Computed values

Compound, Symmetry, System, Theory, Average distance between the defect S atom and 3 neighboring Si atoms [angstrom], net spin magnetic moment [μB]
4H-silicon carbide, No. 186, "(S_C–S_C) defect complex, 4H structure, net charge 0, Cs-symmetric geometry", r2SCAN meta-GGA, 2.159, 0